6-cation-layer unsupported (100) slab of anatase TiO2 (space group I41/amd), clean surface
functional: one-shot HSE06 on r²SCAN+rVV10 orbitals and geometries
remark: not checked against measurements; the k-mesh can miss a band edge
ionisation energy (mean of both faces): 8.11 eV

freestanding (101)-oriented Hf0.5Zr0.5O2 thin film 6 cation layers thick, cut from the ferroelectric orthorhombic Pca2_1 phase, c as the polar axis, Hf layers alternating with Zr layers, 37 Å² surface cell with 3 H2O added to each side and 1 H⁺ removed from the positive side and placed on the negative side
functional: HSE06 on r²SCAN+rVV10 geometries
remark: this method missed its lab check; sensitive to the arrangement of H; the k-mesh can miss a band edge
ionisation energy (from the bulk band edge, polarization's positive face): 7.60 eV
ionisation energy (from the bulk band edge, polarization's negative face): 6.20 eV

freestanding (111)-oriented ZrO2 thin film 3 cation layers thick, cut from the ferroelectric orthorhombic Pca2_1 phase, polarization along c, 1 OH⁻ adsorbed on the positive surface and 1 H⁺ on the negative surface per 46 Å² cell
functional: one-shot HSE06 on r²SCAN+rVV10 orbitals and geometries
remark: this method missed its lab check; sensitive to the arrangement of H; the k-mesh can miss a band edge
ionisation energy (from the bulk band edge, polarization's positive face): 7.66 eV
ionisation energy (from the bulk band edge, polarization's negative face): 7.32 eV

free-standing (112) slab of tetragonal (P42/nmc) HfO2 with 3 cation layers, 3.6 x 3.6 x 5.2 Å reference cell for hkl, uncovered surfaces, symmetry kept fixed
functional: one-shot HSE06 on r²SCAN+rVV10 orbitals and geometries
remark: not checked against measurements; keeps its phase only while its symmetry is held; the k-mesh can miss a band edge
ionisation energy (mean of both faces): 6.74 eV
electron affinity (mean of both faces): 1.76 eV
calculated band gap (counting any surface states): 4.98 eV